Simulation summary

1. rhombohedral Al5N2PAs2 [R3m]: DFT-r2SCAN formation energy -0.65 eV per atom
2. rhombohedral Ga3C [R-3m]: DFT-PBEsol formation energy 0.44 eV per atom
3. monoclinic TiHfTaGe6 [P2]: optPBE-vdW formation energy -0.30 eV per atom
4. tetragonal LaNi2B2C [I4/mmm]: DFT-r2SCAN formation energy -0.49 eV per atom